{"formula": "the reaction Rh(cyclo[CCHCHCHCH])* → Rh* + cyclo[CCHCHCHCH]* on Al/Rh-terminated RhAl(110)", "xc": "optB88-vdW//rev-vdW-DF2", "remark": "the same calculation in rev-vdW-DF2 missed its lab check; the saddle has no imaginary mode on a rigid slab", "forward barrier Ea,fwd, referenced to the adsorbed reactant [eV]": 0.59}
{"formula": "CoH(PF₃)₂_ads → Co(PF₃)₂_ads + H_ads on silicon-terminated CoSi₂(111)", "xc": "r2SCAN+rVV10//rev-vdW-DF2", "remark": "this method puts whole depositions too far uphill", "reaction energy with each species adsorbed separately [eV]": -0.39}
{"formula": "the reaction cyclo[CH2CH2CH2CHCHCH]* → chd* + H* on Si-terminated tetragonal MoSi2(112)", "case": "chd: 1,3-cyclohexadiene", "xc": "rev-vdW-DF2", "remark": "not checked against measurements", "reaction energy with each species adsorbed separately [eV]": -0.27}
{"formula": "TiN(100) (clean surface)", "case": "F atom (in C4F6; bonded to C; F-C 1.35 Å; one of 2 alike) of reacted octafluorocyclobutane (split into C4F6 (on Ti) and 2 × F (on Ti)), at a coverage of 0.86/nm²", "xc": "RPBE ΔSCF on r2SCAN+rVV10 geometries", "remark": "its lab check passed, but had no case like this; other products may be lower; a charge-transfer final state, so the main line may lie higher", "F 1s core-level binding energy relative to EF (calibrated against one experimental peak) [eV]": 688.58}
{"formula": "Hf in place of Nb at the 180° domain wall on (11-20) in R3c LiNbO3", "case": "the Y wall, charge -1, defect at (0.5, 0.5, 0.5) of the non-polar parent's rhombohedral cell, one defect per 82 Å² of wall", "xc": "r2SCAN+rVV10", "distance from Hf to its nearest bonded neighbor at the lowest-energy domain-wall site [Å]": 2.02, "q_Bader(Hf) at the most stable domain-wall site [e]": 2.73, "shortest bond length of Hf in the energetically favored domain [Å]": 2.00, "QB(Hf), lower-energy domain [e]": 2.72}
{"formula": "polar orthorhombic (Pca21) ZrO₂ with La on 6.25% of the cation sites and H on 3.12% of the anion sites", "case": "fully relaxed, one Zr₃₀La₂O₆₂H₂ special quasirandom structure (SQS), single-domain, x_1 along the long axis and x_3 along P, with P referenced to fluorite", "xc": "HSE06", "remark": "not checked against measurements", "piezoelectric coefficient d33 [pm/V]": -1.8, "piezoelectric coefficient d31 [pm/V]": -4.9, "piezoelectric coefficient d32 [pm/V]": -2.3, "piezoelectric coefficient d15 [pm/V]": -4.8, "piezoelectric coefficient d24 [pm/V]": 6.4, "thin-film piezoelectric coefficient d33,f along c, substrate-clamped [pm/V]": -3.84}
{"formula": "amorphous Ga-Zn mixed oxide with a molar Ga-to-Zn ratio of 5:1", "case": "Ga atom (bonded to 4 O; 3.53 Å from the defect) at interstitial H (charge +1; as a hydroxyl; nearest metals Ga at 2.4 Å, Zn at 2.4 Å, Ga at 2.6 Å, Ga at 3.1 Å and Ga at 3.2 Å)", "xc": "r2SCAN", "remark": "not checked against measurements; a learned potential made the glass; without the cell's charged background, about 0.2 eV higher per unit of positive charge; with the core hole its sign may differ", "initial-state Ga 1s core-level binding energy shift relative to the Ga average in the defect-free film [eV]": 0.29, "ΔEB(Ga 1s, initial state) with respect to the same site in the defect-free cell [eV]": 0.18}
{"formula": "aqueous cleavage of the Si-Si bond of SiH(OH)-SiH2 in the ring SiH(OH)(SiH2)3 (a cluster model of amorphous silicon) by OH⁻", "case": "3 extra explicit H2O, [etchant] = 1 M, associative pathway", "xc": "LC-ωPBE-D3(BJ)/SMD//B3LYP-D4", "remark": "this method missed its lab check", "complexation free energy at 25 °C (reactant complex minus separated reactants) [kJ mol⁻¹]": -13.4, "ΔG of TS1 for Si-O bond formation at 25 °C with respect to the separate reactants [kJ mol⁻¹]": 37.6, "ΔG of the first intermediate (adduct) vs. separated reactants at 25 °C [kJ mol⁻¹]": 0.5, "ΔG(TS2, Si–Si cleavage) vs. separated reactants at 25 °C [kJ mol⁻¹]": 10.5, "ΔG(IM2) relative to isolated reactants (bond cleaved, new group on central atom, T = 25 °C) [kJ mol⁻¹]": -45.0, "relative free energy of TS3 (2 H transfers, 25 °C, isolated reactants = 0) [kJ mol⁻¹]": -31.6}
{"formula": "a free-standing (110) film of 8 cation layers cut from monoclinic (P21/c) HfO2", "case": "with 1 × (O replaced by 2 Cl) on each face per 38 Å² cell", "xc": "r2SCAN+rVV10", "remark": "not checked against measurements", "average bond distance in metal layer 1 counting inward from the surface (mean of top and bottom) [Å]": 2.154, "average bond distance in metal layer 2 counting inward from the surface (mean of top and bottom) [Å]": 2.146, "average bond distance in metal layer 3 counting inward from the surface (mean of top and bottom) [Å]": 2.121, "average bond distance in metal layer 4 counting inward from the surface (mean of top and bottom) [Å]": 2.125}
{"formula": "fluorite calcium difluoride", "case": "interstitial H (Hᵢ), energetically preferred configuration in each charge state", "xc": "DD-r2SCAN", "remark": "not checked against measurements", "lowest principal value of the defect elastic dipole, q = +1, Fermi energy at the valence-band maximum (expansion positive) [eV]": 1.1, "second-largest principal value of the elastic dipole tensor Pij at q = +1 with the Fermi level at the valence band edge (positive sign for expansion) [eV]": 1.9, "highest principal component of the elastic dipole tensor, P_max (charge state +1, Fermi level at the valence band maximum, positive for expansion of the host) [eV]": 7.9}
{"formula": "CH₂NH₂ on Hf/N-terminated HfN(100)", "xc": "r2SCAN+rVV10//rev-vdW-DF2", "remark": "the same calculation in rev-vdW-DF2 missed its lab check; the program warned about an electronic state", "ΔEf (vs. CH₄(g), NH₃(g), H₂(g)) [eV]": -0.01}
{"formula": "SiCl₃OCH(CH₂N(CH₃)₂)(CH₃)* → SiCl₂OCH(CH₂N(CH₃)₂)(CH₃)* + Cl* on the Si-terminated NiSi₂(111) surface", "xc": "optB88-vdW//rev-vdW-DF2", "remark": "not checked against measurements", "reaction energy with each species adsorbed separately [eV]": -0.91}
{"formula": "H-terminated 4H-SiC(0001̄)", "case": "neutral Ga atom on Si's site, 0.98 nm² supercell", "xc": "rev-vdW-DF2//r2SCAN+rVV10", "remark": "r2SCAN+rVV10 missed its lab check; a state is metallic, and so sensitive to the k-mesh", "segregation energy from the sixth atomic layer to the second atomic layer (negative if favourable) [eV]": 0.11, "segregation energy from the sixth atomic layer to the fourth atomic layer (negative if favourable) [eV]": 0.02}
{"formula": "amorphous In-Ga-Zn oxide (In:Ga:Zn = 2:1:1)", "case": "O atom (bonded to 1 In, 1 Ga and 1 Zn; to 2 In, 1 Ga and 1 Zn without the defect; 1.93 Å from the defect) at an O vacancy holding two H (charge +2; as one H on metal and a hydroxyl; the missing O was bonded to 2 In and 2 Zn; nearest metals Zn at 1.9 Å, In at 2.2 Å, In at 2.2 Å, Zn at 2.6 Å and Zn at 3.5 Å)", "xc": "HSE06 on r2SCAN geometries", "remark": "such values missed their lab check; a learned potential made the glass; the sign means little, as η is near 1", "NQCC C_Q for ¹⁷O [MHz]": -3.61}
{"formula": "rutile TiO2 with 2 Al for Ti and 1 Mo for Ti in 8 formula units", "case": "lowest arrangement found, stress-free, space group Imm2, the ideal rutile cell's axes a ≤ b, single domain at 0 K and fixed strain", "xc": "r2SCAN+rVV10 with PBEsol's Born charges and ε∞", "remark": "this method missed its lab check; the cell is polar, so this may be a frozen ferroelectric's response; undoped rutile TiO2 comes out much too soft", "large-signal εr (E ∥ c, ±1 MV/cm)": 44.9, "ΔPc at 1 MV/cm [μC cm⁻²]": 3.89, "stored energy density ∫E dP from 0 to 1 MV/cm along c [J/cm³]": 1.93}
{"formula": "RuO₄* on H-precovered Ru(0001), 7.9 H nm⁻²", "case": "surface cell area 1.02 nm²", "xc": "rev-vdW-DF2", "remark": "an adsorbed state may be short-lived; it may split as it lands", "shortest adsorbate-surface Ru-Ru bond length [Å]": 2.46, "nearest-neighbour O_ads–Ru_surf distance [Å]": 1.93, "maximum Ru–O bond distance in the adsorbate [Å]": 2.15}